Task: estimate the DFT (r2SCAN) result for rhombohedral Sb in R-3m (-1% biaxial strain in the (11-20) plane).
Answer: wavenumber of the lowest-lying optical phonon at the Brillouin zone centre (negative if imaginary) 107.2 cm^-1

Q: What does DFT (PBEsol) give for Ti4PtPd in P4/mmm?
A: The elastic stiffness coefficient c33 is 214.3 GPa, the elastic stiffness coefficient c44 is 98.35 GPa, the isotropic Poisson ratio (VRH) is 0.302, the longitudinal wave velocity of the polycrystalline aggregate is 5.509 km s⁻¹, the polycrystalline shear wave velocity is 2.934 km s⁻¹ and the Debye temperature derived from elastic moduli is 391.1 K.

Q: What does hybrid DFT (HSE06) give for CuAl2-type In2Cu in I4/mcm?
A: The electronic density of states near the Fermi level (within about 0.2 eV) is 0.277 states/eV per atom.

Q: What does DFT (PBEsol) give for SnPbSSe in P2/m (+0.8% (010) biaxial strain) (remark: without LO-TO splitting)?
A: The maximum zone-center phonon frequency (no LO-TO splitting) is 203 cm^-1.